Si vacancy with added 2 H near the interface of pseudomorphic Si0.75Ge0.25 on Si(001), 3.4 Å into the Si0.75Ge0.25 from interface 1 by HSE (remark: one site in one model; this method missed its lab check) → isotropic 29Si hyperfine parameter at the most spin-polarized atom in charge state -1 -528.5 MHz
Si on C's site near the interface of SiO2 on 4H-SiC(11-20), 0.5 Å into the 4H-SiC from interface 1, at a site bonded to 4 Si by HSE (remark: one site in one model; involves a charge that breaks a bond of the interface's own; this method missed its lab check) → isotropic 29Si hyperfine parameter at the most spin-polarized atom in charge state -1 -457.4 MHz
interstitial H near the SiO2/Si0.5Ge0.5(001) interface, with the Si0.5Ge0.5 strained to Si, 0.6 Å into the amorphous SiO2 from interface 1, bonded to 1 Si at charge +1, bonded to 1 Si at charge -1 by HSE (remark: one site in one model; its rebonding leaves an atom further out short of a bond; this method missed its lab check) → isotropic 29Si hyperfine parameter at the most spin-polarized atom in charge state 0 -258.1 MHz
H_i near the interfaces of the Hf0.5Zr0.5O2/SiO2/Si(001) stack, 0.7 Å into the amorphous SiO2 from interface 1, the upper (001) face of Si against SiO2, bonded to 2 Si at charge +1, bonded to 1 Si at charge -1 by HSE (remark: one site in one model; its rebonding leaves an atom further out short of a bond; this method missed its lab check) → isotropic 29Si hyperfine parameter at the most spin-polarized atom in charge state 0 -310.6 MHz
N dangling bond (two Si back-bonds) with O at the N site, near the polar-face Si3N4/GaN interface, 2.5 Å into the amorphous Si3N4 from interface 2, the N face, (000-1), of GaN against Si3N4 by HSE (remark: one site in one model; this method missed its lab check) → isotropic 29Si hyperfine parameter at the most spin-polarized atom in charge state -1 -972.3 MHz
interstitial H near the Al2O3/Si(001) interface, 0.8 Å into the Si from interface 1, the upper (001) face of Si against Al2O3, bonded to 1 O at charge +1, bonded to 1 Si at charge -1 by HSE (remark: one site in one model; this method missed its lab check) → isotropic 29Si hyperfine parameter at the most spin-polarized atom in charge state 0 -78.7 MHz